When GeSe2 (P21/c) is measured, the band gap is 2.5 eV (crystalline). When GeSe2 (amorphous) is measured, the optical gap is 2.24 eV (298 K, approximate). HSE06 gives cristobalite-like germanium diselenide (I4̄2d) a theoretical smallest direct gap of 2.71 eV and a theoretical fundamental gap including spin–orbit effects of 2.30 eV.